V_O near the a-Al2O3/a-SiO2 interface, 0.1 Å into the amorphous SiO2 from interface 2, at a site bonded to 1 Al + 1 Si, Fermi level at the VBM of amorphous Al2O3, against O2 molecules by HISS (remark: one site in one model; not converged with the cell's size; not checked against measurements) -> defect formation energy in charge state 0 5.79 eV
the aqueous oxidation of the Si-C bond of Si(OH)3-CH2SiH3 (a cluster model of SiC or SiCO) by H2SO5, 3 further explicit waters, etchant at 1 mol/L, its parts already together, multistep oxidation by LC-ωPBE-D3(BJ)/SMD//B3LYP-D4 (remark: this method missed its lab check) -> ΔG(separated reactants → reactant complex) at 25 °C 13.3 kJ/mol, ΔG‡(TS1) relative to separated reactants (Si–O formation + 2 H transfers, 25 °C) 61.8 kJ/mol, ΔG of the adduct intermediate with respect to the separate reactants at 25 °C 56.7 kJ/mol, Gibbs energy of the second transition state relative to the separated reactants (C-O forms, Si-C breaks, O-O breaks and H transfer, 25 °C) 167.1 kJ/mol, free energy of the product complex with respect to the isolated reactants at 25 °C -310.9 kJ/mol